Simulation summary

| Compound | Space group | System | Theory | Remark | Result |
|---|---|---|---|---|---|
| andalusite-type Al2GeO5 | - | - | GGA-PBEsol | - | hole eff. mass (directional harmonic avg.) 2.743 m₀; median of the optical transition energies 11.36 eV |
| calcium zirconate | Cmcm | - | LDA | - | hole eff. mass (directional harmonic avg.) 0.950 m₀ |
| Pb4CdS5 | I4 | - | GGA-PBEsol | - | hole eff. mass (directional harmonic avg.) 0.319 m₀; isotropic shear modulus μ (Hill approximation) 26.77 GPa; polycrystalline Young's modulus (Hill) 69.44 GPa; elastic stiffness coefficient c11 118.8 GPa; elastic stiffness coefficient c12 43.49 GPa |
| BaHBr2 | P2/m | - | r²SCAN | doubtful | hole eff. mass (directional harmonic avg.) 0.980 m₀ |
| Y4N2STe2 | C2/m | - | WC | - | hole eff. mass (directional harmonic avg.) 0.322 m₀ |
| In4Al5Ga3P6As6 | P1 | - | LDA | - | hole eff. mass (directional harmonic avg.) 0.204 m₀ |
| Bi2InO4F | C2/m | - | vdW-DF-cx | - | hole eff. mass (directional harmonic avg.) 1.512 m₀ |
| InGaAlP3 | Cmc21 | - | r²SCAN+D3(BJ) | - | hole eff. mass (directional harmonic avg.) 0.341 m₀ |
| BaAg2SiSe2Te2 | Fmm2 | - | rMS-RPBEl | - | hole eff. mass (directional harmonic avg.) 0.402 m₀ |
| Mg3Zn3SeO5 | R32 | - | PBEsol+D3 | - | hole eff. mass (directional harmonic avg.) 0.760 m₀ |
| CrSeI | Pmmn | two-dimensional (2D) nanosheet, number of layers: 1 | rVV10 | doubtful | hole eff. mass (directional harmonic avg.) 0.257 m₀ |
| Al2Si2O7 | C2/m | - | r²SCAN+D3(BJ) | doubtful | hole eff. mass (directional harmonic avg.) 1.946 m₀ |